With r²SCAN, we obtain for Pb2Al2S3 (P-3m1, trigonal) a volume per atom of 24.6 Å3/atom. With r²SCAN, we obtain for KBa3BiTe2 (Cc, monoclinic) a ΔE_f of -1.58 eV per atom. With HSE06, we obtain for Li2O (P42/mnm) a calculated direct band gap of 5.21 eV. Calculations on SmNi2Si2 (I4/mmm, tetragonal) with r²SCAN (remark: 4f moments left out) yield a magnetization M of 0.00 μ_B/atom.